Calculations on the C_Al defect in rhombohedral aluminium fluoride with DFT (r2SCAN) yield a nearest-neighbour C–F distance, charge state -2 of 1.27 angstrom, a C dopant offset from the lattice site at q = -2 of 1.58 angstrom, a nearest-neighbour C–F distance, charge state -3 of 1.36 angstrom and a C dopant offset from the lattice site at q = -3 of 1.80 angstrom.